Computed values

We ran G0W0@r²SCAN (with r²SCAN's spin-orbit coupling added) on BaH2 (P4/nmm) and found that its calculated least direct gap by G0W0 with spin-orbit coupling is 5.30 eV and its calculated excess of the least direct gap over the band gap by G0W0 with spin-orbit coupling is 0.75 eV.